Simulation summary

compound	method	remark	result
one Ga adatom on H/Si(100)-(2×1) with H–Si–Si–H dimers	transition-state theory on HSE06//r²SCAN+rVV10 with r²SCAN+rVV10's prefactor	the same calculation in r2SCAN+rVV10 missed its lab check on barriers; only a scale, as the barrier is under 3 kT	rate per path of hopping in the second easiest direction (400 °C) 7.6e+10 s⁻¹
isolated Ge adatom on the bare InP(110) surface	transition-state theory on HSE06//r²SCAN+rVV10 with r²SCAN+rVV10's prefactor	the same calculation in r2SCAN+rVV10 missed its lab check on barriers; the prefactor is assumed, and may be tenfold off	rate per path of hopping in the second easiest direction (25 °C) 21 s⁻¹; rate per path of hopping in the second easiest direction (100 °C) 3600 s⁻¹; rate per path of hopping in the second easiest direction (250 °C) 1.3e+06 s⁻¹; rate per path of hopping in the second easiest direction (400 °C) 3.4e+07 s⁻¹
a single Co adatom on Cu(110) under 3% of biaxial compression	transition-state theory on PBEsol with r²SCAN+rVV10's prefactor	not checked against measurements	rate per path of hopping in the second easiest direction (25 °C) 2e-15 s⁻¹; rate per path of hopping in the second easiest direction (100 °C) 6.4e-10 s⁻¹; rate per path of hopping in the second easiest direction (250 °C) 0.0012 s⁻¹; rate per path of hopping in the second easiest direction (400 °C) 3.6 s⁻¹
one adsorbed Ni atom on an Rh(110) substrate	transition-state theory on r²SCAN+rVV10 with PBEsol's prefactor	this method missed its lab check on barriers; the slab's magnetism may be an artefact	rate per path of hopping in the second easiest direction (25 °C) 3.5e-11 s⁻¹; rate per path of hopping in the second easiest direction (100 °C) 1.4e-06 s⁻¹; rate per path of hopping in the second easiest direction (250 °C) 0.23 s⁻¹; rate per path of hopping in the second easiest direction (400 °C) 180 s⁻¹